First-principles data

HSE06+D3(BJ) gives an O vacancy with added NH near the interface of amorphous HfO2 on single-layer WS2 (a-HfO2 side of interface 1, d = 1.1 Å) (remark: one site in one model; a metastable level; the passivant doesn't stay bonded at the defect; this method missed its lab check) a defect level (+2/+1) above the valence band edge of monolayer WS2 of 1.41 eV.